{"formula": "Zr3TiS8", "case": "P substituting for S (next to 1 Ti and 2 Zr) in a sheet, 1 in 24", "xc": "DFT-HSE06", "remark": "doubtful: it includes the strain energy of another functional's geometry", "substitution energy E_sub [eV]": 3.03}
{"formula": "CoAg2Al2", "sg": "I4mm, No. 107", "case": "Cd(Al) center (12-fold site), 1 in 10", "xc": "DFT-r2SCAN", "substitution energy E_sub [eV]": 0.14}